Computed values

Task: estimate the PBE0-D3(BJ) result for gaseous YCp2(tBu).
Answer: r_min(Y–C), centre to ligand 2.396 Å, max. Y-C bond length (central atom to ligand) 2.646 Å, IAO partial charge of the central Y atom 1.21 e and Bader charge of the central Y atom 1.93 e

Task: estimate the PBE0-D3(BJ) result for gaseous [YMe3]2.
Answer: r_min(Y–C), centre to ligand 2.360 Å, max. Y-C bond length (central atom to ligand) 2.586 Å, IAO partial charge of the central Y atom 1.24 e, Bader charge of the central Y atom 1.96 e and M···M distance (M = central atom) 2.680 Å

Q: What does ωB97X-D3(BJ) give for gaseous YMe2(OH)⁺ (doublet, cation of: hydroxodimethylyttrium)?
A: The shortest central atom–ligand distance d(Y–C) is 2.273 Å, the center-to-ligand d_max(Y–C) is 2.685 Å, the interatomic distance d(Y-O) is 1.943 Å, the θ_C-Y-C is 99 degrees, the minimum bond angle θ(C–Y–O) is 103 degrees and the widest angle at yttrium between Y–C and Y–O bonds is 109 degrees.

Task: estimate the PBE0-D3(BJ) result for gaseous YCp2(CF3).
Answer: r_min(Y–C), centre to ligand 2.413 Å, max. Y-C bond length (central atom to ligand) 2.622 Å, IAO partial charge of the central Y atom 1.23 e and Bader charge of the central Y atom 2.00 e

Q: What does PBE0-D3(BJ) give for gaseous YCp3(NMe3)?
A: The r_min(Y–C), centre to ligand is 2.691 Å, the max. Y-C bond length (central atom to ligand) is 2.747 Å, the Y-N bond length (central atom to ligand) is 2.731 Å, the IAO partial charge of the central Y atom is 1.20 e and the Bader charge of the central Y atom is 1.97 e.

Q: What does PBE0-D3(BJ) give for gaseous YCp3(NH2Me)?
A: The r_min(Y–C), centre to ligand is 2.676 Å, the max. Y-C bond length (central atom to ligand) is 2.752 Å, the Y-N bond length (central atom to ligand) is 2.524 Å, the IAO partial charge of the central Y atom is 1.18 e and the Bader charge of the central Y atom is 1.96 e.

Task: estimate the ωB97X-D3(BJ) result for gaseous Y(EtCp)3⁺ (doublet, cation of: tris(ethylcyclopentadienyl)yttrium).
Answer: shortest central atom–ligand distance d(Y–C) 2.573 Å, center-to-ligand d_max(Y–C) 2.840 Å, smallest EtCp-Y-EtCp angle 117 degrees and largest EtCp-Y-EtCp angle 126 degrees

Task: estimate the ωB97X-D3(BJ) result for gaseous YCp3 (name: tris(cyclopentadienyl)yttrium).
Answer: shortest central atom–ligand distance d(Y–C) 2.644 Å, center-to-ligand d_max(Y–C) 2.695 Å and angle subtended at Y by the centres of the cyclopentadienyl rings 120 degrees

Q: What does PBE0-D3(BJ) give for gaseous YCp2(hmds) (hmds: bis(trimethylsilyl)amido)?
A: The r_min(Y–C), centre to ligand is 2.622 Å, the max. Y-C bond length (central atom to ligand) is 2.659 Å, the Y-N bond length (central atom to ligand) is 2.213 Å, the IAO partial charge of the central Y atom is 1.25 e and the Bader charge of the central Y atom is 2.01 e.

Task: estimate the PBE0-D3(BJ) result for gaseous Y(EtCp)3.
Answer: r_min(Y–C), centre to ligand 2.646 Å, max. Y-C bond length (central atom to ligand) 2.713 Å, IAO partial charge of the central Y atom 1.24 e and Bader charge of the central Y atom 1.94 e

Task: estimate the PBE0-D3(BJ) result for gaseous YCp2(NCO).
Answer: r_min(Y–C), centre to ligand 2.615 Å, max. Y-C bond length (central atom to ligand) 2.627 Å, Y-N bond length (central atom to ligand) 2.186 Å, IAO partial charge of the central Y atom 1.32 e and Bader charge of the central Y atom 2.03 e